compound; symmetry; theory; mixing enthalpy (reference states: Si and Ge, both in space group P63/mmc) [meV/atom]
ordered Si0.875Ge0.125; Cm, no. 8; RPA@r2SCAN; -2.086